Calculated properties

- a free-standing (-101) film of 8 cation layers cut from monoclinic (P21/c) Hf0.5Zr0.5O2, Hf and Zr in alternate planes, at -1.5% biaxial strain, bare: r2SCAN+rVV10 (remark: not checked against measurements) mean cation–anion bond length in cation layer 1 (numbered from the surface, average of the two faces) 2.082 Å, mean cation–anion bond length in cation layer 2 (numbered from the surface, average of the two faces) 2.127 Å, mean cation–anion bond length in cation layer 3 (numbered from the surface, average of the two faces) 2.128 Å, mean cation–anion bond length in cation layer 4 (numbered from the surface, average of the two faces) 2.125 Å
- T-phase (P42/nmc) HfO₂ (112) film with 8 layers of metal ions and vacuum on both sides, each surface loses 1 O per 36 Å² cell and gains 2 Cl per O lost, hkl referred to a 3.6 × 3.6 × 5.2 Å cell: r2SCAN+rVV10 (remark: not checked against measurements; it may have no barrier to the lower form; only metastable) mean cation–anion bond length in cation layer 1 (numbered from the surface, average of the two faces) 2.164 Å, mean cation–anion bond length in cation layer 2 (numbered from the surface, average of the two faces) 2.099 Å, mean cation–anion bond length in cation layer 3 (numbered from the surface, average of the two faces) 2.165 Å, mean cation–anion bond length in cation layer 4 (numbered from the surface, average of the two faces) 2.135 Å
- free-standing ZrO₂ slab (parent phase: polar orthorhombic Pca21, orientation: (111), cation layers: 8), P ∥ c, 4 × (O → 2 F) per face, 46 Å² cell: r2SCAN+rVV10 (remark: not checked against measurements) mean nearest-neighbor cation–anion distance in cation layer 1 from the polarization's positive face 2.113 Å, mean nearest-neighbor cation–anion distance in cation layer 2 from the polarization's positive face 2.144 Å, mean nearest-neighbor cation–anion distance in cation layer 3 from the polarization's positive face 2.140 Å, mean nearest-neighbor cation–anion distance in cation layer 4 from the polarization's positive face 2.139 Å, mean nearest-neighbor cation–anion distance in cation layer 5 from the polarization's positive face 2.137 Å, mean nearest-neighbor cation–anion distance in cation layer 6 from the polarization's positive face 2.131 Å